Calculations on CsAuSnS$_3$ in P4/mcc with the study of doping limits (r2SCAN+rVV10, against HSE06's band edges) yield an n-type Fermi-level limit below E$_C$ of 0.90 eV.

With the study of doping limits (r2SCAN+rVV10, against HSE06's band edges), we obtain for Hg3TeS2 in Cc an n-type Fermi-level limit below E$_C$ of -0.84 eV, a p-type dopability limit above the valence band edge of 0.08 eV and a minimum of the electron and hole doping limits of -0.84 eV.

Calculations on 3R-silver gallium oxide with the study of doping limits (r2SCAN, against HSE06's band edges) yield an n-type Fermi-level limit below E$_C$ of -0.216 eV and a p-type dopability limit above the valence band edge of -0.46 eV.

With the study of doping limits (r2SCAN, against HSE06's band edges), we obtain for Sc$_3$IrO$_6$ in R-3 an n-type Fermi-level limit below E$_C$ of 2.33 eV, a p-type dopability limit above the valence band edge of -1.21 eV and a minimum of the electron and hole doping limits of -1.21 eV.

Calculations on BaBeS$_2$ in I-42d with the study of doping limits (r2SCAN, against HSE06's band edges) yield an n-type Fermi-level limit below E$_C$ of 1.23 eV.

With the study of doping limits (r2SCAN+rVV10, against HSE06's band edges), we obtain for Ag$_2$CdSiTe$_4$ in I-42m an n-type Fermi-level limit below E$_C$ of 0.66 eV and a p-type dopability limit above the valence band edge of 0.08 eV.

Calculations on AgCuCdSnTe$_4$ in I-4 with the study of doping limits (r2SCAN+rVV10, against HSE06's band edges) yield an n-type Fermi-level limit below E$_C$ of 0.20 eV and a p-type dopability limit above the valence band edge of 0.00 eV.

With the study of doping limits (r2SCAN, against HSE06's band edges), we obtain for KGaSb4 in Pnma an n-type Fermi-level limit below E$_C$ of -0.45 eV and a p-type dopability limit above the valence band edge of -0.26 eV.

With the study of doping limits (r2SCAN, against HSE06's band edges), we obtain for In$_2$SnO$_5$ in Pnma an n-type Fermi-level limit below E$_C$ of -1.07 eV and a p-type dopability limit above the valence band edge of 2.14 eV.

Calculations on Ag$_2$P$_3$ in C2/m with the study of doping limits (r2SCAN, against HSE06's band edges) yield an n-type Fermi-level limit below E$_C$ of -0.25 eV and a p-type dopability limit above the valence band edge of -0.44 eV.

Calculations on Pr12Si5Se28 in P1 with the study of doping limits (r2SCAN+rVV10, against HSE06's band edges) yield an n-type Fermi-level limit below E$_C$ of 0.32 eV and a p-type dopability limit above the valence band edge of 0.50 eV.

With the study of doping limits (r2SCAN, against HSE06's band edges), we obtain for ilmenite-type CuVO$_3$ in R-3 an n-type Fermi-level limit below E$_C$ of 0.23 eV and a p-type dopability limit above the valence band edge of 0.26 eV.

With the study of doping limits (r2SCAN, against HSE06's band edges), we obtain for LiCuZrTe$_3$ in C2/m an n-type Fermi-level limit below E$_C$ of 0.40 eV and a p-type dopability limit above the valence band edge of 0.14 eV.

Calculations on Ag$_3$Hg$_2$In$_3$Te$_8$ in P-4 with the study of doping limits (r2SCAN+rVV10, against HSE06's band edges) yield an n-type Fermi-level limit below E$_C$ of 0.03 eV and a p-type dopability limit above the valence band edge of 0.18 eV.

Calculations on Pb2O3 in P21/c with the study of doping limits (r2SCAN+rVV10, against HSE06's band edges) yield an n-type Fermi-level limit below E$_C$ of 0.192 eV and a p-type dopability limit above the valence band edge of 0.28 eV.

Calculations on monoclinic lithium stannate with the study of doping limits (r2SCAN, against HSE06's band edges) yield an n-type Fermi-level limit below E$_C$ of 0.81 eV.

Calculations on Cu$_2$ZrSe$_3$ in C2/m with the study of doping limits (r2SCAN, against HSE06's band edges) yield an n-type Fermi-level limit below E$_C$ of 0.38 eV and a p-type dopability limit above the valence band edge of -0.05 eV.

With the study of doping limits (r2SCAN, against HSE06's band edges), we obtain for InN in F-43m an n-type Fermi-level limit below E$_C$ of -2.44 eV, a p-type dopability limit above the valence band edge of 0.10 eV and a minimum of the electron and hole doping limits of -2.44 eV.

Calculations on Cu$_2$MgGeSe$_4$ in I-42m with the study of doping limits (r2SCAN, against HSE06's band edges) yield an n-type Fermi-level limit below E$_C$ of 0.47 eV and a p-type dopability limit above the valence band edge of 0.12 eV.

With the study of doping limits (r2SCAN, against HSE06's band edges), we obtain for Mg$_2$ZnAs$_2$ in P3m1 an n-type Fermi-level limit below E$_C$ of 0.20 eV and a p-type dopability limit above the valence band edge of -0.38 eV.

With the study of doping limits (r2SCAN+rVV10, against HSE06's band edges), we obtain for Ag2CdSnTe2Se2 in Fmm2 an n-type Fermi-level limit below E$_C$ of 0.01 eV and a p-type dopability limit above the valence band edge of 0.01 eV.

With the study of doping limits (r2SCAN+rVV10, against HSE06's band edges), we obtain for Ge$_2$Sb$_2$Se$_5$ in P-3m1 an n-type Fermi-level limit below E$_C$ of 0.53 eV, a p-type dopability limit above the valence band edge of 0.03 eV and a minimum of the electron and hole doping limits of 0.03 eV.

Calculations on MgGa2SnAs4 in I-42m with the study of doping limits (r2SCAN+rVV10, against HSE06's band edges) yield an n-type Fermi-level limit below E$_C$ of 0.19 eV, a p-type dopability limit above the valence band edge of 0.55 eV and a larger of the n-type and p-type doping limits of 0.55 eV.

Calculations on SrCaMgP$_2$ in Cmc2$_1$ with the study of doping limits (r2SCAN, against HSE06's band edges) yield an n-type Fermi-level limit below E$_C$ of -0.085 eV.